MgO (Fm-3m), Li on Mg's site next to N on O's site, in its lowest form at each charge
functional: DD-r²SCAN
remark: the supercell may bias an open shell's anisotropy; not checked against measurements
lowest principal value of the elastic dipole (positive if it expands the crystal) (charge +3, Fermi level at the valence band top): 9.9 eV
middle principal value of the elastic dipole (positive if it expands the crystal) (charge +3, Fermi level at the valence band top): 13.3 eV
highest principal value of the elastic dipole (positive if it expands the crystal) (charge +3, Fermi level at the valence band top): 25.7 eV